orthorhombic Rb₅NdO₄ [Pbca], O-site vacancy by r²SCAN, against HSE06's band edges (remark: 4f levels left out) -> O vacancy donor level below the CBM 0.69 eV, depth of the deepest CTL from the closest band edge 0.82 eV
rhombohedral La₂MgGeO₆ [R3̄], O-site vacancy by r²SCAN, against HSE06's band edges -> O vacancy donor level below the CBM 2.66 eV, depth of the deepest CTL from the closest band edge 2.66 eV, acceptor transition level relative to the valence band maximum 5.37 eV